[DFT-r2SCAN] Ni3PtSi4 [P2_1/m]: mean Bader basin volume (Ni) = 12.0 Å³, mean Bader basin volume (Pt) = 19.9 Å³, mean Bader basin volume (Si) = 11.5 Å³
[DFT-r2SCAN] Mg2PtBi [P4/mmm]: interband ε2 (3 eV) = 6.0, interband ε2 (5 eV) = 6.1
[r²SCAN+rVV10 shifted to the HSE06 gap] C13H19ClO4 [P2_1]: refractive index at 589 nm (at 25° from c) = 1.59, refractive index at 589 nm (at 24° from a) = 1.62, refractive index at 589 nm (along b) = 1.66
[DFT-r2SCAN] Fe2AlSi [Fm-3m]: permittivity at 633 nm (ε1) = 8.5, permittivity at 633 nm (ε2) = 17